Calculated properties

| Formula | Symmetry | Case | Theory | Remark | Result |
|---|---|---|---|---|---|
| tungsten sulfoselenide | P-6m2 | - | r2SCAN and r2SCAN+rVV10 | signs depend on the cell's orientation | electro-optic coefficient r22 0.24 pm/V |
| Ge2P2S6 | Pc | - | r2SCAN and r2SCAN+rVV10 | signs depend on the cell's orientation | electro-optic coefficient r21 -10.7 pm/V; electro-optic coefficient r11 -7.46 pm/V; electro-optic coefficient r62 -3.51 pm/V; electro-optic coefficient r33 -3.26 pm/V; electro-optic coefficient r23 2.33 pm/V; electro-optic coefficient r51 -1.84 pm/V |
| La2ScTaO7 | Imma | - | r²SCAN | - | binding energy per atom relative to free atoms (SOC included) 7.22 eV/atom |
| Mn2VS6 | C2/m | for T = 300 K | r2SCAN+rVV10 | - | median speed of heat-carrying phonons along the highest-κ direction 3.2 km s⁻¹; median relaxation time of heat-carrying phonons along the highest-κ direction 29 ps |
| MgZnTe2 | I-42d | - | r2SCAN and r2SCAN+rVV10 | - | static k value 9 |
| alpha-silicon nitride | P31c | - | r²SCAN | - | heat capacity per unit mass at constant volume and 298 K 0.648 J g⁻¹ K⁻¹ |
| rock salt tin arsenide | Fm-3m | - | r²SCAN | - | phonon free energy at 50 K 19 meV per atom; phonon free energy at 100 K 13 meV per atom; phonon free energy at 200 K -13 meV per atom; phonon free energy at 298 K -52 meV per atom; phonon free energy at 600 K -214 meV per atom; phonon free energy at 1000 K -490 meV per atom |
| HgGa4As4Se | R3m | for T = 600 K | r2SCAN+rVV10 | - | frequency at which the normalised accumulated lattice thermal conductivity for 100 nm crystallites reaches 50% 79 cm⁻¹; frequency at which the normalised accumulated lattice thermal conductivity for 100 nm crystallites reaches 90% 151 cm⁻¹ |
| barium hydride bromide | P4/nmm | - | r2SCAN+rVV10 | - | u_rms,∥c(Ba, 298 K) 0.118 Å; u_rms of Ba perpendicular to c at 298 K 0.099 Å; u_rms,∥c(H, 298 K) 0.168 Å; u_rms of H perpendicular to c at 298 K 0.168 Å; u_rms,∥c(Br, 298 K) 0.129 Å; u_rms of Br perpendicular to c at 298 K 0.120 Å |
| silver tetrachloroaurate | C2/c | electrons in the conduction band | HSE06 + spin-orbit coupling | - | 300 K Seebeck coefficient when doped to 1e+18 carriers per cubic centimeter -524 μV K⁻¹; 300 K Seebeck coefficient when doped to 1e+19 carriers per cubic centimeter -328 μV K⁻¹; 300 K Seebeck coefficient when doped to 1e+20 carriers per cubic centimeter -149 μV K⁻¹; 300 K Seebeck coefficient when doped to 1e+21 carriers per cubic centimeter -30 μV K⁻¹ |
| YBi12O20 | I23 | - | r²SCAN | has imaginary modes; may be too low, without LO-TO splitting | frequency of the highest phonon mode 587 cm⁻¹ |
| SrAl2Te4 | P4/nbm | for T = 300 K | r2SCAN+rVV10 | - | κL along a in a single 100 nm grain 1.1 W/m·K; lattice thermal conductivity along the b axis within a single 100 nm grain 1.1 W/m·K; lattice thermal conductivity along the c axis within a single 100 nm grain 2.3 W/m·K |
| AlTaS4 | P2/m | - | r2SCAN + spin-orbit coupling | The undoped crystal's own electrons and holes change the coefficient by 10 μV/K or more up to 10¹⁸ per cm³ at 300 K, up to 10²⁰ at 600 K and up to 10²⁰ at 900 K, and the second set's often at heavier doping and lower temperature too. Those values, of which some even have their sign reversed, hang on the gap, and on giving electrons and holes the same relaxation time. r2SCAN usually makes a gap too narrow. HSE06 gives these bands a gap of 0.55 eV | Seebeck coefficient α at 300 K without doping -170 μV K⁻¹; Seebeck coefficient α at 600 K without doping -120 μV K⁻¹; Seebeck coefficient α at 900 K without doping -87 μV K⁻¹ |
| NaHoP2O7 | P21/c | - | r²SCAN | - | Na a-axis RMS displacement at 298 K 0.136 Å; r.m.s. amplitude of vibration of sodium parallel to the b axis at 298 K 0.118 Å; u_rms,∥c(Na, 298 K) 0.137 Å; Ho a-axis RMS displacement at 298 K 0.081 Å; r.m.s. amplitude of vibration of holmium parallel to the b axis at 298 K 0.086 Å; u_rms,∥c(Ho, 298 K) 0.079 Å |
| Ti(PO4)F | C2/c | holes | HSE06 + spin-orbit coupling | - | 300 K Seebeck coefficient when doped to 1e+18 carriers per cubic centimeter 748 μV K⁻¹; 300 K Seebeck coefficient when doped to 1e+19 carriers per cubic centimeter 549 μV K⁻¹; 300 K Seebeck coefficient when doped to 1e+20 carriers per cubic centimeter 353 μV K⁻¹; 300 K Seebeck coefficient when doped to 1e+21 carriers per cubic centimeter 169 μV K⁻¹ |
| Cu2GaAlO4 | P-3m1 | for T = 300 K | r²SCAN | - | κL along a in a single 100 nm grain 17 W/m·K; lattice thermal conductivity along the b axis within a single 100 nm grain 17 W/m·K; lattice thermal conductivity along the c axis within a single 100 nm grain 18 W/m·K |